Computed values

Calculations on one Al atom on free-standing monolayer 1H-MoS2 with a vacancy of one Mo and all its six S neighbours with HSE06+rVV10 on r2SCAN+rVV10 geometries (remark: the same calculation in r2SCAN+rVV10 missed its lab check; the empty opening is metastable) yield an adsorption energy at the most stable site, relative to the isolated atom (positive = bound) of 6.98 eV and an energy relative to an adatom on the pristine sheet at its deepest site of -5.30 eV.

Calculations on one K atom on free-standing monolayer 1H-WSe2 with a vacancy of one W and all its six Se neighbours with rev-vdW-DF2 on r2SCAN+rVV10 geometries (remark: the same calculation in r2SCAN+rVV10 missed its lab check; the empty opening is metastable) yield an adsorption energy at the most stable site, relative to the isolated atom (positive = bound) of 3.25 eV, a transition-state energy relative to the isolated atom, for passage through the sheet of -2.50 eV, an energy relative to an adatom on the pristine sheet at its deepest site of -2.35 eV and a saddle-point energy for permeation through the sheet, relative to an adatom on the pristine sheet of -1.60 eV.

With rev-vdW-DF2 on r2SCAN+rVV10 geometries, we obtain for a lone Cd atom on free-standing defective graphene with a two-atom vacancy (remark: the same calculation in r2SCAN+rVV10 missed its lab check) an adsorption energy at the most stable site, relative to the isolated atom (positive = bound) of 0.49 eV, a transition-state energy relative to the isolated atom, for passage through the sheet of 1.19 eV, an energy relative to an adatom on the pristine sheet at its deepest site of -0.35 eV and a saddle-point energy for permeation through the sheet, relative to an adatom on the pristine sheet of 1.33 eV.

With RPBE on rev-vdW-DF2 geometries, we obtain for one Rh atom on free-standing monolayer 1H-TaS2 with O in place of one S of the upper face (remark: the same calculation in r2SCAN+rVV10 missed its lab check) an adsorption energy at the most stable site, relative to the isolated atom (positive = bound) of 4.43 eV, a transition-state energy relative to the isolated atom, for passage through the sheet of -1.06 eV, an energy relative to an adatom on the pristine sheet at its deepest site of -0.93 eV and a saddle-point energy for permeation through the sheet, relative to an adatom on the pristine sheet of 2.44 eV.

With r2SCAN+rVV10, we obtain for one Mg atom on free-standing graphene with a hexavacancy (one ring removed) (remark: this method missed its lab check) an adsorption energy at the most stable site, relative to the isolated atom (positive = bound) of 4.59 eV, a lowest-energy-site energy with respect to bulk magnesium of -2.78 eV and an energy relative to an adatom on the pristine sheet at its deepest site of -4.45 eV.

With r2SCAN, we obtain for the W_Cu + B_i defect complex in Cu (Fm3̄m) (108-site supercell, pair separation 2.04 Å, 4 common host neighbors, B coordinated by 5 Cu) (remark: not checked against measurements; the lone B has another site of nearly the same energy) an E_bind (> 0 attractive, < 0 repulsive) of 0.578 eV.

Calculations on one Li atom on free-standing monolayer 1H-TaS2 with O in place of one S of the upper face with RPBE on rev-vdW-DF2 geometries (remark: the same calculation in r2SCAN+rVV10 missed its lab check) yield an adsorption energy at the most stable site, relative to the isolated atom (positive = bound) of 3.42 eV, a transition-state energy relative to the isolated atom, for passage through the sheet of 0.38 eV, an energy relative to an adatom on the pristine sheet at its deepest site of -0.16 eV and a saddle-point energy for permeation through the sheet, relative to an adatom on the pristine sheet of 3.64 eV.

Calculations on one V adatom on a free-standing one-layer h-BN sheet with a single B vacancy whose 3 rim atoms are O in place of the host atoms with rev-vdW-DF2 on r2SCAN+rVV10 geometries (remark: the same calculation in r2SCAN+rVV10 missed its lab check) yield an adsorption energy at the most stable site, relative to the isolated atom (positive = bound) of 0.83 eV, a transition-state energy relative to the isolated atom, for passage through the sheet of 0.94 eV, an energy relative to an adatom on the pristine sheet at its deepest site of -0.06 eV and a saddle-point energy for permeation through the sheet, relative to an adatom on the pristine sheet of 1.71 eV.

With rev-vdW-DF2 on r2SCAN+rVV10 geometries, we obtain for one Pt atom on free-standing monolayer h-BN with a single B vacancy whose 3 rim atoms are replaced by O (remark: the same calculation in r2SCAN+rVV10 missed its lab check) an adsorption energy at the most stable site, relative to the isolated atom (positive = bound) of 1.83 eV, a transition-state energy relative to the isolated atom, for passage through the sheet of 0.27 eV, an energy relative to an adatom on the pristine sheet at its deepest site of -0.05 eV and a saddle-point energy for permeation through the sheet, relative to an adatom on the pristine sheet of 2.05 eV.

Calculations on Li adatom on porous free-standing graphene lacking one six-atom ring, with 6 in-plane N atoms taking the place of the rim atoms with RPBE on r2SCAN+rVV10 geometries (remark: the same calculation in r2SCAN+rVV10 missed its lab check) yield an adsorption energy at the most stable site, relative to the isolated atom (positive = bound) of 4.31 eV and an energy relative to an adatom on the pristine sheet at its deepest site of -3.28 eV.

With HSE06+rVV10 on r2SCAN+rVV10 geometries, we obtain for one Pd atom on free-standing pristine monolayer 1H-WSe2, at 2% biaxial tension (remark: the same calculation in r2SCAN+rVV10 missed its lab check) an adsorption energy at the most stable site, relative to the isolated atom (positive = bound) of 2.02 eV and a transition-state energy relative to the isolated atom, for passage through the sheet of 1.09 eV.

Calculations on one Ru atom on free-standing monolayer 1H-WS2 with a vacancy of one W and all its six S neighbours with rev-vdW-DF2 on r2SCAN+rVV10 geometries (remark: the same calculation in r2SCAN+rVV10 missed its lab check; the empty opening is metastable) yield an adsorption energy at the most stable site, relative to the isolated atom (positive = bound) of 7.93 eV and an energy relative to an adatom on the pristine sheet at its deepest site of -5.06 eV.

Calculations on one Zr atom on a perfect, vacancy-free 1H-MoTe₂ ML sheet (freestanding) with rev-vdW-DF2 on r2SCAN+rVV10 geometries (remark: the same calculation in r2SCAN+rVV10 missed its lab check) yield an adsorption energy at the most stable site, relative to the isolated atom (positive = bound) of 5.65 eV.

Calculations on single Zn atom on freestanding pristine monolayer 1T-HfSe₂ with RPBE on r2SCAN+rVV10 geometries (remark: the same calculation in r2SCAN+rVV10 missed its lab check) yield an adsorption energy at the most stable site, relative to the isolated atom (positive = bound) of -0.13 eV.

Calculations on the Ti-Ti pair (Ti on Al's site) in Al (Fm-3m) (108-site supercell) with PBEsol on rescaled r2SCAN geometries (remark: the same calculation in r2SCAN missed its lab check on indium's pairs in Cu and Ag; takes r2SCAN's k-mesh correction, which is too large for this functional) yield an E_bind for the most energetically favourable geometry found (positive if bound) of 0.126 eV.

With RPBE on rev-vdW-DF2 geometries, we obtain for one Na atom on free-standing monolayer 1H-TaS2 with two S vacancies, one in each face and as close as they can be (remark: the same calculation in r2SCAN+rVV10 missed its lab check) an adsorption energy at the most stable site, relative to the isolated atom (positive = bound) of 2.38 eV, a transition-state energy relative to the isolated atom, for passage through the sheet of 0.85 eV, an energy relative to an adatom on the pristine sheet at its deepest site of 0.31 eV and a saddle-point energy for permeation through the sheet, relative to an adatom on the pristine sheet of 3.54 eV.

Calculations on one Pt atom on defect-free freestanding single-layer InSe with rev-vdW-DF2 on r2SCAN+rVV10 geometries (remark: the same calculation in r2SCAN+rVV10 missed its lab check) yield an adsorption energy at the most stable site, relative to the isolated atom (positive = bound) of 5.42 eV and a transition-state energy relative to the isolated atom, for passage through the sheet of -3.55 eV.

With HSE06+rVV10 on r2SCAN+rVV10 geometries, we obtain for single In atom on a freestanding 1L graphene sheet with no defects (remark: the same calculation in r2SCAN+rVV10 missed its lab check; may not be converged) an adsorption energy at the most stable site, relative to the isolated atom (positive = bound) of 0.94 eV and a transition-state energy relative to the isolated atom, for passage through the sheet of 11.35 eV.

Calculations on lone palladium adatom on suspended monolayer 1H-MoSe₂ with a molybdenum monovacancy with RPBE on r2SCAN+rVV10 geometries (remark: the same calculation in r2SCAN+rVV10 missed its lab check) yield an adsorption energy at the most stable site, relative to the isolated atom (positive = bound) of 4.89 eV, a transition-state energy relative to the isolated atom, for passage through the sheet of -4.83 eV, an energy relative to an adatom on the pristine sheet at its deepest site of -3.51 eV and a saddle-point energy for permeation through the sheet, relative to an adatom on the pristine sheet of -3.44 eV.

With RPBE on r2SCAN+rVV10 geometries, we obtain for single Cs atom on free-standing graphene with a six-atom vacancy (one ring removed) whose 6 edge atoms are each terminated by one F (remark: the same calculation in r2SCAN+rVV10 missed its lab check) an adsorption energy at the most stable site, relative to the isolated atom (positive = bound) of 1.32 eV, a transition-state energy relative to the isolated atom, for passage through the sheet of 1.83 eV, an energy relative to an adatom on the pristine sheet at its deepest site of -0.22 eV and a saddle-point energy for permeation through the sheet, relative to an adatom on the pristine sheet of 2.92 eV.

With RPBE on r2SCAN+rVV10 geometries, we obtain for Fe adatom on free-standing single-layer 1H-MoS₂ with a 21.8° tilt boundary of 5- and 7-fold rings containing S-S bonds (remark: the same calculation in r2SCAN+rVV10 missed its lab check) an adsorption energy at the most stable site, relative to the isolated atom (positive = bound) of 4.73 eV, a transition-state energy relative to the isolated atom, for passage through the sheet of -3.77 eV, an energy relative to an adatom on the pristine sheet at its deepest site of -3.16 eV and a saddle-point energy for permeation through the sheet, relative to an adatom on the pristine sheet of -2.20 eV.

Calculations on single Zn atom on freestanding 1H-phase WS₂ monolayer with both S atoms removed from each of two neighbouring columns with RPBE on r2SCAN+rVV10 geometries (remark: the same calculation in r2SCAN+rVV10 missed its lab check) yield an adsorption energy at the most stable site, relative to the isolated atom (positive = bound) of -0.04 eV, a transition-state energy relative to the isolated atom, for passage through the sheet of 2.32 eV, an energy relative to an adatom on the pristine sheet at its deepest site of -0.09 eV and a saddle-point energy for permeation through the sheet, relative to an adatom on the pristine sheet of 2.19 eV.

With r2SCAN, we obtain for the C-C pair (C off-centre on a vacant Ni site) in NiAl (Pm-3m) (CsCl type structure, 108-site supercell, 1.39 Å apart, on lattice sites 2.86 Å apart, sharing 2 host neighbours, one C beside 1 Ni and 4 Al, one C beside 4 Al) (remark: not checked against measurements; the lone C has another site of nearly the same energy; may include binding to the vacancy beside C) an E_bind (> 0 attractive, < 0 repulsive) of 1.523 eV.

With r2SCAN+rVV10, we obtain for one Ir adatom on a free-standing one-layer h-BN sheet with a single B vacancy whose 3 rim atoms are O in place of the host atoms (remark: this method missed its lab check) an adsorption energy at the most stable site, relative to the isolated atom (positive = bound) of 1.52 eV, a transition-state energy relative to the isolated atom, for passage through the sheet of 0.35 eV, a lowest-energy-site energy with respect to bulk iridium of 6.07 eV, an energy relative to bulk Ir at the transition state for passing through of 7.93 eV, an energy relative to an adatom on the pristine sheet at its deepest site of -0.45 eV and a saddle-point energy for permeation through the sheet, relative to an adatom on the pristine sheet of 1.41 eV.